DFT results

| crystal | symmetry | method | result |
|---|---|---|---|
| orthorhombic YRe2AlC | Cmcm, #63 | DFT-r2SCAN | flat-surface solar absorptance 44 %; Q_LSP (−ε′/ε″) at 532 nm 0.00; R(532 nm) 47 %; luminous transmittance in daylight (10 nm film) 29 %; reflectance contrast between polarisations at 532 nm 6 points; second-highest principal plasma energy divided by the highest 0.75 |
| rhombohedral Sr2PBr | R-3m, #166 | r2SCAN+rVV10 | theoretical density 3.79 g/cm³; energy above the lowest-energy combination of other phases -57 meV per atom; atomisation energy per atom 4.06 eV per atom |